Computed values

r²SCAN with HSE06 band edges gives Si on the B site in gamma-bismuth triborate (site 4e, (x, y, z) = (0.32, 0.66, 0.79), μ limit with the lowest defect E_form) a formation energy with Fermi level at valence band top (charge +1) of -1.78 eV, a formation energy with Fermi level at valence band top (charge 0) of 2.14 eV and a formation energy with Fermi level at valence band top (charge -1) of 6.99 eV. r²SCAN with HSE06 band edges predicts that N on O's site in BaLa2O4 in Pnma (site 4c at 0.29 0.25 0.82, in the growth that favours it most) has a formation energy with Fermi level at valence band top (charge +3) of -2.60 eV, a formation energy with Fermi level at valence band top (charge +2) of -1.27 eV, a formation energy with Fermi level at valence band top (charge 0) of 1.45 eV and a formation energy with Fermi level at valence band top (charge -1) of 3.61 eV. r²SCAN+rVV10 predicts that a random alloy of SnSe0.5Te0.5 in Pnma has a mean nearest neighbour distances (Sn–Se) of 2.78 Å and a mean nearest neighbour distances (Sn–Te) of 2.96 Å. r²SCAN gives a neutral Ga vacancy in Hf6Pd7Ga16 in Fm-3m (site 32f at 0.12 0.12 0.12, Ga-rich) (remark: ends as Pd on Ga's site beside a vacancy of Pd) a unrelaxed formation energy of 0.98 eV and a change of net moment of 0.0 μB.